DFT results

When Ta replacing Ti (next to 4 Ru and 4 Ti) in cubic RuTi$_{3}$ (space group Fm$\bar{3}$m) (1 out of 24) is calculated with PET-OMat-S (machine-learned potential), the substitution energy is 0.1 eV.

When orthorhombic Ag$_{5}$Pd$_{6}$Mg (space group Cmmm) is calculated with MS0, the calculated band gap is 0.0 eV.

When monoclinic Mo$_{2}$TaSeS$_{5}$ (space group Cm) is calculated with MACE-MPA-0 (machine-learned potential) (remark: doubtful: it includes the strain energy of another functional's geometry), the formation energy is -0.9 eV/atom.

When Ba2CuAg3O4 (space group C2/m) is calculated with PBEsol, the mixing energy relative to BaAg$_{2}$O$_{2}$ and BaCu$_{2}$O$_{2}$ in the I41/amd structure is -3.115 meV atom⁻¹.